formula; symmetry; functional; mean distance from Lu to its 21 nearest neighbours [Å]
LaLuRh₅B₄; Fmm2, #42; r²SCAN; 3.199